Compound  System  Theory  Remark  Bulk-to-segregation-site energy difference for the solute, substitutional in bulk IrAl as reference (negative = exothermic segregation) [eV]
IrAl (CsCl prototype), Σ3 (111)[1-10] symmetric tilt grain boundary, P on Al site  substituting on the most compressed Al site, one solute atom per 0.62 nm²  r²SCAN  not checked against measurements  -2.35